Simulation summary

With PW6B95-D3(BJ)//ωB97X-D3(BJ), we obtain for the gas-phase metathesis of Nb(CH$_3$O)$_5$ with SiH$_3$N(CH$_3$)$_2$ to form Nb(N(CH$_3$)$_2$)(CH$_3$O)$_4$ and SiH$_3$OCH$_3$ (remark: not checked against measurements) a ΔH$_{TS}$ (298 K, singlet, step 2 of 2, vs. separated reactants) of -16.1 kJ/mol.

Calculations on the gas-phase ligand-exchange reaction MoCl$_4$ + Al(C$_2$H$_5$)$_3$ → Mo(C$_2$H$_5$)Cl$_3$ + Al(C$_2$H$_5$)$_2$Cl with PW6B95-D3(BJ)//ωB97X-D3(BJ) (ωB97X-V for some structures) (remark: not checked against measurements; a far lower saddle may exist) yield a H(TS) − H(separated reactants) at 298 K for triplet step 2 of 2 of -114.2 kJ/mol.

Calculations on the gas-phase ligand exchange Ir(EtCp)(CO)2 + Al(CH3)3 → Ir(CH3)(CO)2 + Al(EtCp)(CH3)2 with PBE0-D3(BJ)//ωB97X-D3(BJ) (remark: not checked against measurements) yield a ΔH$_{TS}$ (298 K, singlet, step 1 of 2, vs. separated reactants) of 98.8 kJ/mol.

With r²SCAN-D4//ωB97X-D3(BJ), we obtain for the gas-phase ligand transfer Ir(hfacac)(CO)₂ + AlCl₃ -> IrCl(CO)₂ + Al(hfacac)Cl₂ (hfac: hexafluoroacetylacetonate) (remark: not checked against measurements) a ΔH$_{TS}$ (298 K, singlet, step 1 of 2, vs. separated reactants) of -46.5 kJ/mol.